When ZrTiB4 in P6/mmm (2 + 2 superlattice) is calculated with PBEsol, the volume is 9.2 Å³/atom.

When YZr3Al8 in R3m is calculated with SOGGA, the volume is 17.9 Å³/atom.

When Cr2AlB in P63/mmc (-0.8% uniaxial strain along [11-20]) is calculated with r2SCAN, the volume is 11.2 Å³/atom.

When stannite copper cadmium tin sulphide in I-42m, #121 (at 6 gigapascals) is calculated with revPBE0, the volume is 20.3 Å³/atom.

We ran LDA on tetragonal Cd3Ir2Ag in P4/mmm, #123 and found that its volume is 16.3 Å³/atom.

We ran optB88-vdW on hexagonal YAgAs in P-6m2, #187 and found that its volume is 21.9 Å³/atom.

When Al3B2As4Sb in R3m is calculated with HSE06, the volume is 20.2 Å³/atom.

When rhombohedral CuAuO2 in R-3m, #166 is calculated with rev-vdW-DF2, the volume is 14.4 Å³/atom.

We ran HSE06 on rhombohedral BeZn3Te4 in R3m, #160 and found that its volume is 27.3 Å³/atom.

When monoclinic NiCuAg3 in Cm, #8 is calculated with PET-OMat-S (machine-learned potential), the volume is 15.1 Å³/atom.

We ran BEEF-vdW on monoclinic AgIn2Sb in Cm, #8 and found that its volume is 26.1 Å³/atom.

We ran r2SCAN on tetragonal BaMgTe2 in P4/mmm, #123 and found that its volume is 36.7 Å³/atom.